DFT results

formula  symmetry  case  theory  result
Ti₂NiZn  No. 123  -  PBEsol  density of states within about 0.2 eV of the Fermi level 1.225 states/eV per atom; mean Fermi velocity 2.093 10⁵ m/s
ordered Ge₀.₂Si₀.₈C  No. 8  biaxially strained by +3% in the (100) plane  PET-OMat-S (machine-learned potential)  volume 12 Å³/atom
PbNiCo2O4  P2/m  -  PBEsol  density of states within about 0.2 eV of the Fermi level 0.367 states/eV per atom
Al₄TeSeP₂  No. 42  1.5 GPa  PBEsol  volume 20 Å³/atom